{"formula": "otherwise hydrogen-terminated Si(001) 2x1 surface with rebonded SB-type steps", "case": "reaction SiH3CH3(g) → SiH2CH3* + H* (dissociative adsorption; SiH2CH3 goes to the Ge atom and H to the Si atom) at two neighbouring rebonded atoms at a step's foot (bare Si and bare Ge), 4.73 nm² surface cell", "xc": "transition-state theory on HSE06-D3(BJ)//r²SCAN+rVV10", "remark": "r2SCAN+rVV10 missed its lab check on barriers", "log10 of the rate constant in s⁻¹ from the adsorbed state at 800 °C": 11.1, "log10 of the rate constant in s⁻¹ from the adsorbed state at 1000 °C": 11.3}